DFT results

formula; space group; expt.; functional; atomisation energy per atom calculated with AFQMC [eV/atom]; relative correlation contribution to the cohesive energy [%]
cristobalite-like germanium diselenide; I-42d, #122; GeSe2 (phase not stated): cohesive energy 3.14 eV per atom (heats of formation); AFQMC on cohesion (with the RPA's size correction); 3.39; 52.3
BaSrAuN; R3m, #160; -; AFQMC on cohesion (with the RPA's size correction); 3.632; 59
Li2MgBr4; Cmmm; -; AFQMC on cohesion (with the RPA's size correction); 3.29; 27.8
rutile SnO2; P42/mnm; cohesive energy 4.77 eV per atom (tetragonal, atomization enthalpy at 298 K, thermochemical cycle); AFQMC on cohesion (with the RPA's size correction); 4.89; 45
trigonal tellurium; P3121, #152; cohesive energy 197 kJ/mol (heat of atomisation); AFQMC on cohesion (with the RPA's size correction); 2.359; 95
K2NiF4-type barium orthostannate; -; -; AFQMC on cohesion (with the RPA's size correction); 5.233; 40
ZnBe3Te4; P-43m, #215; -; AFQMC on cohesion (with the RPA's size correction); 3.18; 36
K2SiN2; I-42d, #122; -; AFQMC on cohesion (with the RPA's size correction); 3.713; 53